DFT results

free-standing (001) slab of polar orthorhombic (Pca21) HfO₂ with 6 cation layers, P along [001], 1×2 supercell, 2 each of OH⁻ on the (+) polar surface and H⁺ on the (−) polar surface, Hf-site doping with 2 Dy plus 1 O vacancy per 52 Å² supercell, Dy in cation layer 1 counted from the (+) surface by one-shot HSE06 on r²SCAN+rVV10 orbitals and geometries (remark: not checked against measurements; includes a lasting rearrangement of the host) → solution energy (taking up bixbyite Dy2O3 and giving off monoclinic HfO2) -0.278 eV per Dy